{"formula": "uncovered MgO(100) substrate", "case": "one impact of a neutral 35 eV Ar atom, incident along the normal, aimed at a point 0.1 Å from the highest Mg atom, on a line that passes 0.10 Å from Mg at the top and 0.09 Å from O 2.1 Å below the top, slab at 0 K, at the moment of the greatest force on the projectile", "xc": "r2SCAN+rVV10 on r2SCAN geometries", "remark": "not checked against measurements; one trajectory, not a mean", "potential energy referenced to the undisturbed surface and a distant projectile [eV]": 15.45}
{"formula": "GaN(0001) surface with Cl at three-quarter coverage with respect to the top Ga layer", "case": "one impact of a neutral 35 eV Ar atom, incidence 0° from the normal, target 0.1 Å from the outermost atom, Cl, straight path 0.13 Å from Cl elevated 2.1 Å above the top and 0.40 Å from Ga at the top, T_slab = 0 K, at the projectile's maximum-force instant", "xc": "r2SCAN+rVV10 on r2SCAN geometries", "remark": "not checked against measurements; one trajectory, not a mean", "potential energy referenced to the undisturbed surface and a distant projectile [eV]": 18.50}
{"formula": "surface obtained by adding 10.2 Cl atoms per nm² to pristine Si(100) with tilted dimers in p(2×2) order", "case": "one impact of a neutral 50 eV Ar atom, incidence 0° from the normal, target 0.1 Å from the outermost atom, Cl, straight path 0.10 Å from Cl elevated 1.0 Å above the top and 1.68 Å from Si at the top, T_slab = 0 K, at the projectile's maximum-force instant", "xc": "PBEsol on r2SCAN geometries", "remark": "not checked against measurements; one trajectory, not a mean", "potential energy referenced to the undisturbed surface and a distant projectile [eV]": 23.57}
{"formula": "amorphous InGaZnO4 (bare surface)", "case": "one impact of a neutral 25 eV H atom, incidence along the normal, b = 1.69 Å to O at the top and b = 0.10 Å to In at depth 1.2 Å below the top, aimed 0.1 Å from the highest In atom, slab at 0 K, when the force on the projectile is greatest", "xc": "PBEsol on r2SCAN geometries", "remark": "not checked against measurements; the pseudopotentials make the closest collision's repulsion too high; one trajectory, not a mean; a learned potential made the glass", "potential energy referenced to the undisturbed surface and a distant projectile [eV]": 24.16}
{"formula": "Mo(110) surface with θ_O = 0.5 ML in threefold hollow sites and (2×1) order", "case": "one impact of a neutral 15 eV Ar atom, incidence angle 0° from the normal, aiming point displaced 0.1 Å from the centre of the widest gap between the outermost atoms, closest approach of the incident line 1.57 Å to Mo 0.1 Å down and 1.60 Å to Mo 0.1 Å down from the top, substrate temperature 0 K, at the moment of largest force on the projectile", "xc": "r2SCAN+rVV10 on r2SCAN geometries", "remark": "not checked against measurements; one trajectory, not a mean", "potential energy referenced to the undisturbed surface and a distant projectile [eV]": 10.17}
{"formula": "fluorinated monoclinic HfO2(-111) with 18.3 × 10¹⁴ F atoms/cm²", "case": "one impact of a neutral 25 eV He atom, normal incidence, aim point 0.1 Å from the highest-lying Hf, line–atom distances 0.54 Å (F, 1.8 Å above top) and 0.10 Å (Hf, at top), 0 K slab, at the peak of the force on the projectile", "xc": "RPBE on r2SCAN geometries", "remark": "not checked against measurements; one trajectory, not a mean", "potential energy referenced to the undisturbed surface and a distant projectile [eV]": 14.36}
{"formula": "reconstructed bare β-Si3N4(0001)", "case": "one impact of a neutral 5 eV H atom, incident along the normal, aimed at a point 0.1 Å from the highest Si atom, on a line that passes 0.10 Å from Si 0.6 Å below the top and 1.66 Å from N at the top, slab at 0 K, at the moment of the greatest force on the projectile", "xc": "r2SCAN", "remark": "not checked against measurements; one trajectory, not a mean", "potential energy referenced to the undisturbed surface and a distant projectile [eV]": 4.85}
{"formula": "freestanding monolayer h-BN", "case": "one impact of a neutral 25 eV Ar atom, incident along the normal, on a line that passes 0.08 Å from N at the top and 1.38 Å from B at the top, slab at 0 K, at the moment of the greatest force on the projectile", "xc": "r2SCAN", "remark": "not checked against measurements; one trajectory, not a mean", "potential energy referenced to the undisturbed surface and a distant projectile [eV]": 10.11}
{"formula": "α-quartz SiO2(0001) with 9.7 geminal silanols per nm², after adding 2.8 HCl per nm²", "case": "one impact of a neutral 25 eV Ar atom, incident along the normal, aimed at a point 0.1 Å from the highest Si atom, on a line that passes 1.83 Å from H 1.2 Å above the top and 1.46 Å from H 0.7 Å above the top, slab at 0 K, at the moment of the greatest force on the projectile", "xc": "r2SCAN+rVV10 on r2SCAN geometries", "remark": "not checked against measurements; one trajectory, not a mean", "potential energy referenced to the undisturbed surface and a distant projectile [eV]": 8.84}
{"formula": "reconstructed F-terminated a-Al2O3 surface", "case": "one impact of a neutral 35 eV Ar atom, along the normal, straight-in line passing 1.32 Å from F (z = +0.7 Å) and 1.45 Å from Al (z = −0.5 Å), z from the top, slab at 0 K, when the projectile feels its largest force", "xc": "r2SCAN+rVV10 on r2SCAN geometries", "remark": "not checked against measurements; one trajectory, not a mean; a learned potential made the glass", "potential energy referenced to the undisturbed surface and a distant projectile [eV]": 10.50}
{"formula": "bare Ge(100) p(2x2) slab with tilted dimers", "case": "one impact of a neutral 15 eV Ar atom, along the normal, straight-in line passing 1.00 Å from Ge (z = −1.6 Å) and 1.57 Å from Ge (z = −3.0 Å), z from the top, slab at 0 K, when the projectile feels its largest force", "xc": "r2SCAN", "remark": "not checked against measurements; one trajectory, not a mean", "potential energy referenced to the undisturbed surface and a distant projectile [eV]": 7.33}
{"formula": "clean W(110)", "case": "one impact of a neutral 75 eV Ar atom, incident along the surface normal, impact point 0.1 Å from the centre of the widest gap among the topmost atoms, path 1.57 Å from one top W and 1.73 Å from another top W, substrate at 0 K, snapshot at maximum force on the projectile", "xc": "r2SCAN+rVV10 on r2SCAN geometries", "remark": "not checked against measurements; one trajectory, not a mean", "potential energy referenced to the undisturbed surface and a distant projectile [eV]": 51.26}